Relaxed structures from a DFT study of Hf on Ga's site near the interface of amorphous HfO2 on amorphous InGa3Zn2O8

They can include metastable forms and reference structures, such as a clean host or a free molecule. Learned potentials proposed many of the starting structures, and made any amorphous part.

A periodic cell (Ga29Hf41In10O160Zn20, charge +1), relaxed in r2SCAN:
260
Lattice="11 0 0 0 11 0 0 0 25.96" pbc="T T T"
Ga 0.921 4.758 0.234
O 1.414 1.021 0.413
O 4.174 10.935 0.567
O 4.542 5.701 0.725
O 0.731 8.085 0.683
Hf 1.95 9.761 0.733
Zn 4.647 1.901 0.926
O 3.585 8.404 0.878
O 10.306 5.821 0.972
In 9.422 2.633 1.065
O 7.482 9.979 1.367
Zn 7.16 0.889 1.69
O 1.85 5.512 1.706
O 7.186 5.879 1.724
Zn 7.044 7.916 1.79
In 9.52 9.906 1.899
Ga 4.577 9.76 2.044
O 0.52 10.421 2.032
O 6.168 2.581 2.117
Zn 5.7 4.577 2.061
Ga 1.383 1.424 2.242
O 3.176 2.154 2.237
Ga 0.495 6.811 2.213
O 0.463 3.053 2.331
In 3.464 6.806 2.435
O 9.027 7.832 2.368
O 9.137 1.001 2.485
Ga 8.872 5.659 2.611
O 8.782 3.793 2.651
Zn 2.709 3.944 2.718
O 2.951 10.317 2.838
O 5.187 8.122 2.918
O 5.599 0.025 3.083
O 1.639 7.948 3.098
O 4.289 4.995 3.404
O 10.589 5.837 3.56
Zn 3.947 1.017 3.662
Zn 7.462 2.826 3.67
Ga 1.239 9.704 3.732
Ga 0.178 4.108 3.878
O 1.116 0.815 4.082
O 10.159 9.732 4.129
O 8.129 6.104 4.339
In 10.008 0.903 4.509
O 1.921 4.286 4.535
Ga 6.689 10.672 4.521
In 9.014 7.986 4.557
O 7.062 8.909 4.721
Ga 5.426 7.888 4.757
O 3.395 6.955 4.857
O 7.94 1.029 4.954
O 10.234 3.025 5.035
O 6.499 3.589 5.096
Ga 3.473 5.116 5.179
O 3.649 1.85 5.301
Ga 7.158 5.194 5.571
O 1.616 9.409 5.554
O 5.812 6.423 5.747
O 5.844 0.243 6.038
In 1.85 1.221 6.076
Ga 2.711 8.075 6.128
Zn 4.988 2.877 6.186
O 4.534 8.724 6.337
O 9.753 7.914 6.487
O 10.789 0.377 6.563
Zn 10.984 9.374 6.683
Ga 7.419 1.125 6.812
Ga 10.421 3.431 6.819
O 4.02 4.519 6.841
Ga 4.71 10.389 7.172
O 1.036 2.691 7.323
O 7.918 5.201 7.272
O 10.517 5.179 7.293
O 2.995 0.001 7.434
Zn 5.643 7.258 7.442
O 9.064 2.338 7.571
O 6.276 2.353 7.584
Ga 9.106 6.626 7.634
O 2.007 7.478 7.709
O 8.305 10.772 7.79
Ga 9.911 0.658 8.229
O 7.4 7.667 8.213
Zn 0.906 5.914 8.287
O 5.773 10.409 8.649
In 7.668 3.626 8.687
O 0.365 9.844 8.663
Ga 4.176 4.676 8.783
O 4.526 6.67 8.887
Ga 7.443 9.428 8.868
Ga 2.171 10.336 8.946
Zn 1.746 2.673 9.031
O 3.746 2.875 9.14
Zn 5.442 1.574 9.201
O 10.19 6.915 9.222
Ga 2.84 7.408 9.451
O 5.983 4.638 9.579
O 2.354 5.481 9.585
O 3.461 9.188 9.584
O 1.922 0.791 9.989
Ga 10.701 8.705 10.018
O 9.903 1.031 10.056
O 7.17 2.055 10.088
O 8.932 9.35 10.134
In 6.307 6.645 10.206
O 8.855 4.17 10.442
O 6.422 8.827 10.489
O 1.333 7.86 10.592
Ga 9.548 5.878 10.69
Ga 4.874 9.906 10.678
O 4.822 0.729 10.79
O 1.129 3.159 10.772
Ga 8.294 0.932 11.02
Zn 0.476 0.454 11.171
In 3.291 2.014 11.216
O 8.139 6.867 11.185
Ga 1.842 4.83 11.409
Zn 7.23 3.472 11.56
O 3.54 4.046 11.666
O 10.973 5.334 11.687
Ga 7.948 8.808 11.696
O 5.06 6.7 11.877
O 0.068 9.61 11.855
In 10.272 3.142 12.02
O 7.684 10.681 12.218
O 4.533 9.392 12.393
O 8.348 2.103 12.507
Ga 4.73 5.07 12.523
Ga 1.136 8.054 12.491
O 10.972 1.294 12.847
O 2.107 6.332 12.803
O 2.799 0.942 12.927
O 6.236 4.136 12.969
Zn 5.695 8.072 13.194
O 1.288 3.729 13.341
O 10.591 7.42 13.405
O 7.598 8.247 13.391
Zn 10.359 10.395 13.478
Zn 3.461 10.232 13.631
O 9.707 4.202 13.798
Hf 0.25 5.528 13.867
O 2.118 8.626 14.046
Hf 7.422 0.802 14.093
Hf 1.567 1.952 14.107
O 4.293 5.237 14.367
Zn 8.933 7.46 14.536
O 5.742 2.02 14.696
Hf 3.188 6.927 14.691
O 8.914 10.658 14.753
Hf 5.735 4.012 15.034
O 4.926 7.942 14.969
O 0.51 10.754 15.058
O 8.492 2.126 15.344
O 6.126 10.609 15.267
O 1.67 5.676 15.351
O 3.055 2.453 15.49
O 3.3 10.586 15.525
O 7.329 5.059 15.582
O 10.083 5.95 15.612
O 0.435 2.14 15.787
Hf 9.134 4.089 15.792
Hf 9.946 0.825 16.123
Hf 4.614 0.983 16.105
Hf 1.579 9.452 16.143
O 7.963 7.858 16.163
Hf 6.185 8.852 16.411
O 2.713 7.663 16.585
O 0.007 8.101 16.702
O 5.419 3.922 17.015
O 10.976 4.1 17.035
Hf 0.707 6.2 17.069
Hf 1.853 2.973 17.151
O 5.49 7.172 17.538
O 10.129 10.37 17.531
O 5.976 1.191 17.603
O 8.455 4.253 17.705
Hf 9.157 8.477 17.74
Hf 6.873 5.625 17.781
O 3.512 1.849 17.882
O 9.527 1.808 17.914
O 4.958 9.699 17.916
O 7.508 9.684 17.889
O 2.161 10.088 17.887
O 2.212 4.809 18.005
Hf 3.707 8.062 18.407
O 1.053 1.785 18.587
O 8.263 6.825 18.678
Hf 5.311 2.831 18.779
Hf 10.076 3.618 18.878
O 10.78 5.73 18.891
O 1.675 7.476 18.957
Hf 6.423 10.913 19.193
Hf 10.089 0.401 19.282
Hf 2.676 0.484 19.309
O 6.068 4.779 19.391
O 10.166 8.395 19.538
O 3.865 6.475 19.698
O 6.936 2.086 19.804
Hf 1.816 5.592 19.908
O 4.647 0.91 19.976
O 3.261 9.379 20.072
O 8.366 10.78 20.115
O 8.861 4.488 20.23
O 0.805 10.752 20.169
O 0.736 3.887 20.33
O 4.187 3.42 20.388
Hf 9.508 6.443 20.42
O 9.849 2.066 20.529
Hf 1.007 8.733 20.485
O 6.166 9.666 20.897
O 2.369 1.586 21.145
Hf 4.798 5.285 21.142
Hf 7.706 3.182 21.302
O 0.446 6.756 21.251
O 8.111 7.613 21.322
Hf 0.579 2.309 21.556
O 2.686 5.539 21.738
Hf 4.401 8.945 21.804
Hf 8.111 9.564 21.774
Hf 4.258 1.974 21.921
O 10.277 9.482 21.875
O 6.701 4.831 21.958
O 5.368 7.106 22.017
O 2.315 8.375 22.147
O 4.249 10.892 22.411
O 6.274 2.069 22.501
O 9.215 5.595 22.461
O 4.309 3.933 22.856
Hf 7.316 6.584 22.934
O 8.689 2.823 23.06
Hf 1.653 6.703 23.057
O 0.506 3.472 23.161
O 0.43 0.911 23.298
O 7.287 8.615 23.494
O 8.667 10.713 23.462
Hf 10.641 10.102 23.685
O 3.245 1.687 23.934
O 0.228 8.115 23.869
Hf 9.729 4.369 23.954
O 4.402 8.861 23.951
Hf 7.123 2.135 24.407
O 3.179 6.313 24.355
Hf 3.993 10.802 24.403
O 5.883 5.866 24.474
O 6.075 0.255 24.64
O 0.384 5.722 24.588
Hf 1.401 2.099 24.685
Hf 4.193 4.446 24.73
O 8.596 6.385 24.716
O 2.011 10.113 24.763
Hf 7.503 9.898 25.121
Hf 4.691 7.396 25.318
O 5.461 2.955 25.382
O 8.206 3.767 25.352
Hf 10.254 7.36 25.424
O 2.407 3.782 25.481
O 9.562 9.37 25.54
O 10.816 3.27 25.616
Zn 7.276 5.414 25.831
O 8.191 1.137 25.861
O 6.38 8.284 25.928

A periodic cell (Ga29Hf41In10O160Zn20, charge +1), relaxed in r2SCAN:
260
Lattice="11 0 0 0 11 0 0 0 25.96" pbc="T T T"
O 6.267 8.3 0.031
O 7.935 1.154 0.065
Ga 0.921 4.863 0.056
O 4.883 10.894 0.599
O 4.525 5.68 0.744
Zn 4.899 1.873 0.805
O 3.514 8.3 0.849
O 10.293 5.896 0.873
O 0.221 8.277 0.938
Hf 1.86 9.481 0.872
In 9.735 2.188 0.964
O 7.539 9.872 1.504
O 1.806 5.539 1.602
O 7.204 5.737 1.66
Zn 7.058 7.833 1.752
In 9.614 9.792 1.848
Zn 7.175 0.79 1.86
O 0.594 10.694 1.93
O 3.317 2.061 2.083
Zn 5.68 4.554 2.066
Ga 4.643 9.859 2.12
Ga 0.453 6.766 2.205
O 6.144 2.576 2.35
O 0.639 2.667 2.261
O 8.955 7.706 2.416
Ga 1.739 1.13 2.506
O 9.128 3.689 2.526
Zn 2.563 3.844 2.473
Ga 8.916 5.593 2.486
In 3.501 6.709 2.454
O 9.129 0.892 2.606
O 2.88 10.299 2.592
O 1.696 7.999 2.898
O 5.125 8.149 2.968
O 5.655 0.053 3.226
O 4.182 4.786 3.344
O 10.639 5.726 3.501
Zn 4.719 1.857 3.566
Ga 0.025 3.877 3.65
Zn 7.849 2.804 3.689
Ga 1.288 9.603 3.828
O 10.309 9.58 4.008
O 1.262 0.607 4.267
O 8.2 5.95 4.282
O 1.793 3.975 4.386
In 9.078 7.846 4.537
In 10.089 0.719 4.585
Ga 6.756 10.602 4.602
O 3.192 6.668 4.815
Ga 5.549 7.874 4.755
O 7.16 8.841 4.758
O 10.16 2.885 4.975
O 8.031 0.89 5.058
O 6.673 3.463 5.052
Ga 3.293 4.827 5.096
O 3.831 2.116 5.195
Ga 7.208 5.117 5.527
O 1.641 9.155 5.58
O 5.841 6.343 5.661
In 2.106 1.35 6.029
O 5.865 0.148 6.101
Ga 2.729 7.814 6.13
Zn 5.142 2.983 6.277
O 4.53 8.575 6.285
O 9.768 7.835 6.476
O 10.807 0.255 6.599
Ga 10.437 3.345 6.747
Zn 0.056 9.259 6.744
O 3.992 4.508 6.823
Ga 7.445 1.038 6.864
O 1.095 2.673 7.249
Ga 4.726 10.231 7.175
O 10.505 5.077 7.299
O 7.896 5.15 7.26
Zn 5.672 7.064 7.413
O 3.039 10.967 7.36
O 6.329 2.298 7.618
O 9.11 2.27 7.584
Ga 9.106 6.558 7.638
O 1.988 7.365 7.738
O 8.297 10.697 7.865
Ga 9.927 0.564 8.238
O 7.397 7.584 8.217
Zn 0.887 5.809 8.322
In 7.721 3.574 8.699
O 0.386 9.761 8.684
O 5.755 10.299 8.675
Ga 4.151 4.632 8.796
O 4.525 6.614 8.883
Ga 7.445 9.334 8.904
Ga 2.18 10.31 8.88
Zn 1.714 2.638 9.008
O 3.735 2.825 9.119
Zn 5.442 1.537 9.21
O 10.194 6.841 9.221
Ga 2.828 7.349 9.463
O 3.444 9.141 9.532
O 5.99 4.58 9.556
O 2.357 5.416 9.613
O 1.913 0.758 9.925
O 9.904 0.954 10.058
O 7.175 2.005 10.097
Ga 10.722 8.644 10.053
In 6.299 6.579 10.227
O 8.949 9.249 10.165
O 8.863 4.123 10.457
O 6.428 8.761 10.518
O 1.336 7.793 10.623
Ga 4.867 9.85 10.642
Ga 9.548 5.837 10.706
O 4.8 0.677 10.774
O 1.12 3.105 10.753
Ga 8.305 0.887 11.033
Zn 0.498 0.418 11.156
In 3.268 1.965 11.201
O 8.127 6.799 11.213
Ga 1.835 4.756 11.445
Zn 7.199 3.427 11.553
O 3.545 3.989 11.677
O 10.978 5.296 11.696
Ga 7.953 8.746 11.73
O 5.024 6.663 11.871
O 0.101 9.583 11.879
In 10.249 3.126 12.039
O 7.702 10.63 12.228
O 4.495 9.347 12.361
O 8.319 2.073 12.514
Ga 4.702 5.041 12.55
Ga 1.136 8.016 12.519
O 10.933 1.268 12.807
O 2.116 6.297 12.847
O 2.738 0.892 12.897
O 6.248 4.152 12.958
Zn 5.663 8.044 13.188
O 1.275 3.691 13.308
O 10.576 7.377 13.401
O 7.573 8.188 13.42
Zn 10.354 10.398 13.475
Zn 3.45 10.204 13.616
O 9.699 4.198 13.818
Hf 0.257 5.502 13.884
Hf 7.403 0.793 14.097
Hf 1.513 1.897 14.108
O 2.094 8.602 14.079
O 4.32 5.226 14.4
Zn 8.892 7.362 14.563
O 5.709 2.033 14.694
Hf 3.18 6.905 14.731
O 8.927 10.674 14.749
Hf 5.814 4.029 15.031
O 4.91 7.939 14.977
O 0.564 10.882 15.052
O 8.422 2.133 15.347
O 6.112 10.61 15.251
O 1.675 5.633 15.392
O 2.971 2.394 15.479
O 3.309 10.553 15.512
O 7.403 5.064 15.581
O 10.098 5.944 15.626
O 0.28 2.322 15.706
Hf 9.201 4.045 15.839
Hf 9.928 0.877 16.11
Hf 4.59 0.989 16.093
Hf 1.559 9.486 16.141
O 7.942 7.845 16.199
Hf 6.171 8.867 16.419
O 2.675 7.672 16.614
O 10.986 8.133 16.701
O 5.437 4.01 17.012
Hf 1.83 3.055 17.124
O 10.992 4.174 17.112
Hf 0.707 6.247 17.095
O 10.139 10.408 17.49
O 5.949 1.236 17.573
O 5.482 7.213 17.561
O 8.479 4.316 17.733
Hf 9.14 8.524 17.745
Hf 6.895 5.668 17.786
O 3.512 1.929 17.856
O 9.514 1.864 17.878
O 4.939 9.746 17.9
O 7.505 9.74 17.872
O 2.139 10.125 17.877
O 2.213 4.872 18.047
Hf 3.69 8.117 18.425
O 1.065 1.842 18.51
O 8.259 6.896 18.72
Hf 5.287 2.892 18.758
Hf 10.09 3.683 18.927
O 10.785 5.831 18.948
O 1.662 7.568 19.012
Hf 6.393 10.974 19.188
Hf 10.013 0.418 19.255
Hf 2.683 0.556 19.268
O 6.145 4.797 19.42
O 10.133 8.539 19.575
O 6.93 2.151 19.735
O 3.859 6.532 19.703
O 4.644 0.984 19.945
Hf 1.779 5.661 19.942
O 3.239 9.471 20.068
O 8.305 10.851 20.136
O 0.745 10.861 20.185
O 8.901 4.592 20.277
O 9.889 2.102 20.417
O 4.201 3.526 20.389
O 0.744 3.942 20.369
Hf 9.461 6.578 20.478
Hf 0.984 8.842 20.497
O 6.085 9.762 20.895
O 2.41 1.675 21.026
Hf 7.575 3.362 21.195
Hf 4.75 5.39 21.186
O 0.394 6.905 21.323
O 8.041 7.753 21.367
Hf 0.591 2.238 21.481
O 2.648 5.697 21.776
Hf 4.339 9.086 21.836
Hf 4.218 2.071 21.939
Hf 8.024 9.718 21.869
O 6.65 4.996 21.965
O 5.265 7.231 22.112
O 2.266 8.541 22.147
O 10.067 9.593 22.085
O 6.244 2.216 22.427
O 4.176 10.994 22.449
O 9.156 5.748 22.505
O 8.746 2.855 22.799
O 4.256 4.034 22.838
O 0.658 0.792 23.049
Hf 7.249 6.721 22.978
Hf 1.65 6.887 23.086
O 0.482 3.344 23.16
O 8.469 0.08 23.563
O 7.184 8.779 23.552
Hf 9.717 4.345 23.831
O 3.244 1.819 23.909
Hf 10.446 10.401 23.894
O 4.184 8.986 24.053
Hf 7.305 2.023 24.203
O 0.454 8.488 24.197
O 6.046 0.354 24.406
O 0.299 5.855 24.434
O 3.072 6.304 24.422
O 5.803 5.886 24.472
Hf 4.052 10.979 24.477
Hf 1.233 2.018 24.627
Hf 4.152 4.378 24.748
O 8.446 6.542 24.759
O 8.173 3.759 25.048
O 5.531 2.998 25.347
Hf 4.62 7.404 25.276
Hf 10.138 7.42 25.346
Hf 7.298 9.978 25.281
O 10.757 0.879 25.464
O 2.347 3.719 25.497
O 9.293 9.355 25.477
O 2.229 10.89 25.488
O 10.784 3.446 25.58
Zn 7.218 5.286 25.739

A periodic cell (Ga29Hf41In10O160Zn20, charge +1), relaxed in HSE06:
260
Lattice="11 0 0 0 11 0 0 0 25.96" pbc="T T T"
Ga 0.917 4.789 0.135
O 1.385 1.022 0.491
O 4.251 0.002 0.562
O 4.503 5.76 0.75
O 0.678 8.051 0.669
Hf 1.839 9.73 0.73
Zn 4.591 1.945 0.802
O 10.229 5.857 0.935
O 3.528 8.459 0.853
In 9.625 2.52 1.189
O 7.449 10.024 1.312
O 1.8 5.514 1.628
Zn 7.137 0.937 1.672
O 7.149 5.878 1.713
Zn 6.964 7.942 1.792
In 9.417 9.899 1.947
O 0.38 10.342 2.031
Zn 5.669 4.622 2.1
Ga 4.46 9.909 2.109
O 3.243 2.244 2.218
Ga 0.463 6.786 2.172
Ga 1.588 1.317 2.339
O 6.044 2.576 2.307
O 0.501 2.927 2.407
In 3.43 6.843 2.404
O 8.922 7.856 2.404
O 9.062 0.992 2.6
O 8.793 3.79 2.58
Ga 8.854 5.665 2.562
O 2.731 10.376 2.631
Zn 2.603 3.996 2.66
O 5.08 8.222 2.932
O 5.574 0.07 3.135
O 1.617 7.907 3.076
O 4.215 5.013 3.392
O 10.574 5.8 3.502
Zn 4.615 1.812 3.588
Zn 7.633 2.815 3.749
Ga 1.162 9.657 3.713
Ga 0.129 4.075 3.868
O 1.113 0.77 4.128
O 10.124 9.701 4.19
O 8.153 6.069 4.324
O 1.866 4.291 4.523
In 10.016 0.857 4.579
In 8.945 7.974 4.579
Ga 6.657 10.67 4.553
O 7.011 8.905 4.71
Ga 5.359 7.896 4.756
O 3.393 6.954 4.868
O 7.935 1.003 5.012
O 10.167 3.017 5.034
O 6.525 3.599 5.079
O 3.759 2.051 5.241
Ga 3.413 5.108 5.162
O 1.588 9.354 5.519
Ga 7.17 5.206 5.568
O 5.845 6.452 5.729
In 1.984 1.305 5.973
O 5.829 0.239 6.075
Ga 2.691 8.064 6.13
Zn 5.032 2.998 6.3
O 4.506 8.719 6.351
O 9.724 7.897 6.486
O 10.781 0.379 6.586
Zn 10.957 9.381 6.647
Ga 7.396 1.1 6.844
Ga 10.437 3.407 6.816
O 4.004 4.609 6.849
O 1.088 2.691 7.248
Ga 4.701 10.369 7.194
O 10.516 5.147 7.318
O 7.92 5.199 7.271
O 2.993 0.037 7.367
Zn 5.641 7.236 7.44
O 9.086 2.348 7.608
O 6.31 2.364 7.616
Ga 9.106 6.614 7.644
O 1.999 7.467 7.707
O 8.286 10.77 7.822
Ga 9.897 0.653 8.228
O 7.39 7.657 8.228
Zn 0.901 5.921 8.288
In 7.69 3.64 8.709
O 0.365 9.826 8.651
O 5.765 10.397 8.666
Ga 4.161 4.721 8.802
O 4.522 6.706 8.911
Ga 7.44 9.41 8.882
Ga 2.148 10.373 8.879
Zn 1.754 2.676 8.988
O 3.749 2.909 9.125
Zn 5.445 1.627 9.236
O 10.185 6.905 9.23
Ga 2.831 7.438 9.438
O 5.985 4.672 9.54
O 3.433 9.229 9.53
O 2.362 5.494 9.585
O 1.908 0.81 9.944
Ga 10.71 8.7 10.012
O 9.893 1.008 10.053
O 7.171 2.086 10.119
O 8.938 9.328 10.137
In 6.306 6.652 10.216
O 8.86 4.178 10.459
O 6.418 8.831 10.495
O 1.337 7.854 10.593
Ga 4.86 9.92 10.637
O 1.134 3.17 10.743
Ga 9.549 5.882 10.704
O 4.785 0.74 10.774
Ga 8.299 0.953 11.027
Zn 0.475 0.443 11.145
In 3.26 2.022 11.197
O 8.135 6.866 11.184
Ga 1.845 4.836 11.391
Zn 7.278 3.49 11.605
O 3.533 4.04 11.666
O 10.979 5.329 11.687
Ga 7.945 8.819 11.69
O 0.081 9.602 11.848
O 5.076 6.674 11.885
In 10.306 3.145 12.038
O 7.683 10.698 12.211
O 4.5 9.379 12.342
O 8.385 2.104 12.518
Ga 4.724 5.054 12.531
Ga 1.134 8.043 12.488
O 0 1.292 12.828
O 2.106 6.324 12.803
O 2.802 0.951 12.905
O 6.222 4.119 12.983
Zn 5.681 8.086 13.168
O 1.28 3.715 13.337
O 10.591 7.405 13.395
O 7.589 8.261 13.375
Zn 10.386 10.413 13.47
Zn 3.451 10.228 13.597
O 9.712 4.205 13.799
Hf 0.26 5.522 13.865
O 2.113 8.615 14.041
Hf 7.435 0.799 14.097
Hf 1.581 1.94 14.107
O 4.293 5.231 14.371
Zn 8.926 7.465 14.512
O 5.755 2.016 14.713
Hf 3.191 6.924 14.687
O 8.932 10.667 14.742
Hf 5.731 4.006 15.044
O 4.928 7.938 14.951
O 0.525 10.76 15.059
O 8.509 2.121 15.346
O 1.674 5.679 15.349
O 6.135 10.606 15.261
O 3.065 2.446 15.484
O 3.302 10.585 15.497
O 7.329 5.042 15.593
O 10.094 5.938 15.61
O 0.449 2.14 15.783
Hf 9.141 4.085 15.795
Hf 9.96 0.824 16.12
Hf 4.619 0.966 16.1
Hf 1.592 9.445 16.136
O 7.977 7.861 16.151
Hf 6.19 8.838 16.399
O 2.726 7.667 16.577
O 0.016 8.095 16.702
O 5.424 3.931 17.028
O 10.977 4.09 17.036
Hf 1.859 2.968 17.145
Hf 0.698 6.185 17.063
O 5.505 7.165 17.53
O 10.121 10.365 17.523
O 5.974 1.188 17.6
O 8.466 4.25 17.707
Hf 9.158 8.472 17.73
Hf 6.875 5.604 17.787
O 3.518 1.844 17.869
O 9.546 1.803 17.909
O 4.961 9.689 17.892
O 7.505 9.669 17.876
O 2.177 10.085 17.874
O 2.198 4.805 17.997
Hf 3.712 8.052 18.4
O 1.074 1.78 18.576
O 8.266 6.819 18.674
Hf 5.307 2.818 18.78
Hf 10.089 3.611 18.884
O 10.786 5.721 18.897
O 1.681 7.474 18.955
Hf 6.415 10.9 19.172
Hf 10.087 0.394 19.276
Hf 2.675 0.483 19.299
O 6.081 4.753 19.401
O 10.164 8.385 19.53
O 3.858 6.44 19.66
O 6.926 2.079 19.808
Hf 1.809 5.588 19.899
O 4.641 0.909 19.967
O 3.275 9.37 20.06
O 0.81 10.74 20.147
O 8.355 10.777 20.092
O 8.876 4.482 20.238
O 0.744 3.879 20.339
O 4.186 3.413 20.386
Hf 9.495 6.448 20.414
O 9.887 2.051 20.501
Hf 1.002 8.728 20.466
O 6.156 9.671 20.869
Hf 4.78 5.287 21.128
O 2.372 1.567 21.153
O 0.436 6.762 21.246
Hf 7.67 3.207 21.289
O 8.115 7.624 21.331
Hf 0.589 2.298 21.564
O 2.681 5.564 21.727
Hf 4.402 8.968 21.803
Hf 8.09 9.578 21.757
Hf 4.26 1.97 21.923
O 10.253 9.504 21.858
O 6.674 4.853 21.957
O 5.337 7.119 21.982
O 2.308 8.392 22.124
O 4.282 10.909 22.436
O 6.264 2.118 22.514
O 9.176 5.6 22.474
O 4.279 3.932 22.843
Hf 7.27 6.608 22.926
O 8.722 2.772 22.985
Hf 1.644 6.733 23.037
O 0.525 3.439 23.179
O 0.415 0.913 23.314
O 7.183 8.66 23.435
O 8.641 10.714 23.458
Hf 10.614 10.11 23.667
Hf 9.725 4.33 23.894
O 0.242 8.145 23.86
O 4.365 8.871 23.948
O 3.252 1.687 23.965
Hf 7.162 2.185 24.401
O 3.135 6.319 24.366
Hf 3.999 10.805 24.43
O 0.334 5.733 24.538
O 5.816 5.899 24.462
O 6.121 0.296 24.666
Hf 1.404 2.057 24.722
Hf 4.182 4.474 24.695
O 8.504 6.558 24.696
O 2.013 10.189 24.771
O 8.134 3.896 25.137
Hf 7.473 9.862 25.083
Hf 4.635 7.425 25.337
O 5.478 3.022 25.401
Hf 10.21 7.372 25.38
O 2.398 3.777 25.452
O 9.535 9.377 25.498
O 10.803 3.284 25.629
Zn 7.259 5.486 25.799
O 6.348 8.274 25.916
O 8.227 1.322 25.952
